| compound | space group | system | theory | remark | result |
|---|---|---|---|---|---|
| InP | F-43m, #216 | hydrogen interstitial at the P-core Lomer edge dislocation, Burgers vector 1/2⟨110⟩, line along ⟨110⟩, glide plane (001), core structure: 5/7 ring, one defect per 16.7 Å of line | DFT-r2SCAN | the crystal between the cell's cores is strongly sheared | distance from H to its nearest atom (at the core, charge +1) 1.43 Å; Löwdin charge of H (at the core, charge +1) 0.00 e; distance of its best site from the core's centre (charge +1) 8.4 Å; excess Voronoi volume of its best site in the clean core (charge +1) 1.3 % |
| Ge | Fd-3m, #227 | hydrogen interstitial at the 90° Shockley partial, Burgers vector 1/6⟨112⟩, line along ⟨110⟩, glide plane (111), core structure: glide set, with the single-period reconstruction, one defect per 16.1 Å of line | DFT-r2SCAN | - | distance from H to its nearest atom (at the core, charge -1) 1.54 Å; Löwdin charge of H (at the core, charge -1) -0.04 e; distance of its best site from the core's centre (charge -1) 0.4 Å; excess Voronoi volume of its best site in the clean core (charge -1) -0.2 % |